First-principles data

Cd1 Cs1 Dy1 Te3(0 1 1) slab [Cmcm], top layer Cd, then Te, from the bulk band edges | r2SCAN+rVV10 (remark: 4f levels left out) | ionization energy 4.86 eV
B1 O3 Pr1 [Pnma], praseodymium vacancy (V_Pr) | r2SCAN with HSE06 band edges (remark: further charges may be stable) | ZPL position for electron capture by a center of charge -2 4.25 eV | relaxation energy for electron capture in charge state -2 1.44 eV | average vibrational quantum for electron capture by a centre of charge -2 78 meV | HR factor S, lower limit (e⁻ capture, charge state -2) 18.4 | classical barrier for electron capture by multiphonon emission at a center of charge -2 1.37 eV | peak photon energy emitted if electron capture by the -2 charge state is radiative 2.81 eV
hexagonal La2O3 [P-3m1], vacancy-assisted diffusion of substitutional germanium on lanthanum sites, q = -2 | HSE (remark: The lowest form's or the saddle's largest moves, in the smaller cell and then in HSE06, add up to over 0.8 Å, so HSE06's value is less sure) | 2D migration barrier in the (0 0 1) plane 1.98 eV | energy at the top of the highest solute-atom jump 1.98 eV
La3 O6 Y1 [Ia-3], nitrogen incorporated on the oxygen sublattice (N_O) | r2SCAN with HSE06 band edges | N_unpaired (q = +3) 0.00 | N_unpaired (q = +2) 1 | N_unpaired (q = 0) 1 | N_unpaired (q = -1) 0.00